ScAuOSe (Cmme)
functional: MACE-MPA-0 (machine-learned potential)
lowest zone-center optical phonon frequency (negative if imaginary): 22.24 cm⁻¹